{"compound": "Ti4W5", "space_group": "P-3m1", "method": "GGA-PBEsol", "cell volume per atom [Å³ per atom]": 16}
{"compound": "Zr3PO", "space_group": "R-3", "system": "R-3 order with 25% unlike pairs", "method": "GGA-PBEsol", "cell volume per atom [Å³ per atom]": 17}